formula & space group & case & functional & remark & result \\
\hline
Ba3Pt4Al4 & Cmcm & structure optimized with r2SCAN, axes chosen so that c > a > b & r²SCAN+SOC & - & ρ₀λ product along a (constant mean free path approximation) 30.8 ×10⁻¹⁶ Ω m²; (ρ₀λ)_b, constant mean free path 46.5 ×10⁻¹⁶ Ω m²; resistivity–mean free path product for transport along c, constant-λ approximation 34.3 ×10⁻¹⁶ Ω m²; ρλ product (constant mean free path, from the direction-averaged conductivity) 36.1 ×10⁻¹⁶ Ω m² \\
CaCo2Si2 & I4/mmm & - & LAK & not checked against measurements & ρ₀λ product along a (constant mean free path approximation) 19.1 ×10⁻¹⁶ Ω m²; resistivity–mean free path product for transport along c, constant-λ approximation 12.7 ×10⁻¹⁶ Ω m²; direction-averaged ρ₀λ product (constant mean free path approximation) 16.3 ×10⁻¹⁶ Ω m² \\
LuAuIn & P-62m & r2SCAN-relaxed structure & DFT-r2SCAN & - & ρ₀λ product along a (constant mean free path approximation) 64.0 ×10⁻¹⁶ Ω m²; resistivity–mean free path product for transport along c, constant-λ approximation 10.7 ×10⁻¹⁶ Ω m²; ρλ product (constant mean free path, from the direction-averaged conductivity) 24.0 ×10⁻¹⁶ Ω m² \\
L12 Ni3Ge & Pm-3m & r2SCAN-relaxed structure & r²SCAN+SOC & - & resistivity–mean free path product, constant-λ approximation 25.9 ×10⁻¹⁶ Ω m² \\
ScPt2Si & Cmcm & r²SCAN geometry, a < c < b setting & DFT-HSE06 & - & ρ₀λ product along a (constant mean free path approximation) 12.5 ×10⁻¹⁶ Ω m²; (ρ₀λ)_b, constant mean free path 37.3 ×10⁻¹⁶ Ω m²; resistivity–mean free path product for transport along c, constant-λ approximation 40.3 ×10⁻¹⁶ Ω m²; ρλ product (constant mean free path, from the direction-averaged conductivity) 22.8 ×10⁻¹⁶ Ω m² \\
LuAu3Al7 & R-3c & r2SCAN-relaxed structure & LAK & - & ρ₀λ product along a (constant mean free path approximation) 22.4 ×10⁻¹⁶ Ω m²; resistivity–mean free path product for transport along c, constant-λ approximation 49.6 ×10⁻¹⁶ Ω m²; ρλ product (constant mean free path, from the direction-averaged conductivity) 27.4 ×10⁻¹⁶ Ω m² \\
YPd & Cmcm & r²SCAN geometry, a < c < b setting & LAK & - & ρ₀λ product along a (constant mean free path approximation) 12.0 ×10⁻¹⁶ Ω m²; (ρ₀λ)_b, constant mean free path 23.3 ×10⁻¹⁶ Ω m²; resistivity–mean free path product for transport along c, constant-λ approximation 8.69 ×10⁻¹⁶ Ω m²; ρλ product (constant mean free path, from the direction-averaged conductivity) 12.4 ×10⁻¹⁶ Ω m² \\
YPt2Si2 & I4/mmm & r2SCAN-relaxed structure & LAK & - & ρ₀λ product along a (constant mean free path approximation) 12.7 ×10⁻¹⁶ Ω m²; resistivity–mean free path product for transport along c, constant-λ approximation 9.12 ×10⁻¹⁶ Ω m²; ρλ product (constant mean free path, from the direction-averaged conductivity) 11.2 ×10⁻¹⁶ Ω m² \\